First-principles data

We ran PET-OMAD-S (machine-learned potential) on GaAl3N4 (I-42m, No. 121) and found that its stiffness matrix element C44 is 157.3 GPa, its Poisson's ratio νH in the Hill approximation is 0.258, its empirical Vickers hardness estimate is 16.68 GPa, its polycrystalline longitudinal sound velocity is 9.196 km s⁻¹, its shear sound speed (polycrystalline) is 5.253 km s⁻¹ and its elastic Debye temperature θD is 788.3 K.
When Y2VPO8 (I-4m2, No. 119) is calculated with PET-OMAD-S (machine-learned potential), the stiffness matrix element C44 is 52.04 GPa, the Poisson's ratio νH in the Hill approximation is 0.320, the polycrystalline longitudinal sound velocity is 6.954 km s⁻¹, the shear sound speed (polycrystalline) is 3.580 km s⁻¹ and the elastic Debye temperature θD is 513.8 K.
When CdHgZnTe3 (P3m1, No. 156) is calculated with Stillinger-Weber (force field), the stiffness matrix element C44 is 15.19 GPa, the Poisson's ratio νH in the Hill approximation is 0.327, the polycrystalline longitudinal sound velocity is 3.274 km s⁻¹, the shear sound speed (polycrystalline) is 1.659 km s⁻¹ and the elastic Debye temperature θD is 174.6 K.
When KLiAl2Si2 (P4mm, No. 99) is calculated with MACE-MPA-0 (machine-learned potential), the stiffness matrix element C44 is 5.56 GPa, the Poisson's ratio νH in the Hill approximation is 0.293, the polycrystalline longitudinal sound velocity is 4.474 km s⁻¹, the shear sound speed (polycrystalline) is 2.422 km s⁻¹ and the elastic Debye temperature θD is 282.1 K.
We ran PET-OMat-S (machine-learned potential) on Zr2MnFeRu4 (I4/mmm) and found that its stiffness matrix element C44 is 95.19 GPa, its Poisson's ratio νH in the Hill approximation is 0.307, its polycrystalline longitudinal sound velocity is 5.709 km s⁻¹, its shear sound speed (polycrystalline) is 3.014 km s⁻¹ and its elastic Debye temperature θD is 402.6 K.
We ran PET-OMAD-S (machine-learned potential) on Ir2AuZn3 (P4/mmm, No. 123) and found that its stiffness matrix element C44 is 86.35 GPa and its Poisson's ratio νH in the Hill approximation is 0.346.
Experiment gives CuGaSe2 (chalcopyrite, I-42d) at ambient pressure a Debye temperature of 280 K. We ran PET-OMAD-S (machine-learned potential) on chalcopyrite CGSe (at 1 GPa) and found that its stiffness matrix element C44 is 38.37 GPa, its Poisson's ratio νH in the Hill approximation is 0.332, its polycrystalline longitudinal sound velocity is 4.356 km s⁻¹, its shear sound speed (polycrystalline) is 2.184 km s⁻¹ and its elastic Debye temperature θD is 263.6 K.
We ran PBEsol on Fe7Pd (Im-3m, No. 229) and found that its stiffness matrix element C44 is 121.0 GPa, its largest atomic spin magnetic moment is 2.695 μB, its Poisson's ratio νH in the Hill approximation is 0.303, its polycrystalline longitudinal sound velocity is 5.858 km s⁻¹, its shear sound speed (polycrystalline) is 3.114 km s⁻¹ and its elastic Debye temperature θD is 455.0 K.